- rhombohedral BiFeO3 in R3c, -0.5% uniaxial strain along [0001]: DD-PBE0 computed band gap 2.04 eV
- HgCdMg2Se4 in Pm, (100) in-plane biaxial strain of +1.5%: r²SCAN average volume per atom 29.4 Å³/atom